{"compound": "CuAl₂", "space_group": "I4/mcm", "system": "C16 structure, in shear on (110) along [001], other stresses relaxed", "method": "r²SCAN", "energy increase ΔE relative to the unsheared crystal at 1.4% shear strain [meV per atom]": 0.3, "energy increase ΔE relative to the unsheared crystal at 3.5% shear strain [meV per atom]": 2.0, "energy increase ΔE relative to the unsheared crystal at 7% shear strain [meV per atom]": 6.9, "energy increase ΔE relative to the unsheared crystal at 10.5% shear strain [meV per atom]": 13.7, "energy increase ΔE relative to the unsheared crystal at 14% shear strain [meV per atom]": 25.1, "energy increase ΔE relative to the unsheared crystal at 17.5% shear strain [meV per atom]": 41.6}
{"compound": "Ni(cyclo[CCHCHCHCH])(NO) adsorbed on Ni/Si-terminated NiSi(010) (axes b < a < c)", "method": "r2SCAN+rVV10//rev-vdW-DF2", "remark": "the same calculation in rev-vdW-DF2 missed its lab check; an adsorbate's ring lies on the surface, and has nearly left its metal", "formation energy relative to Ni(s), CH₄(g), NH₃(g), H₂O(g) and H₂(g) [eV]": 7.38}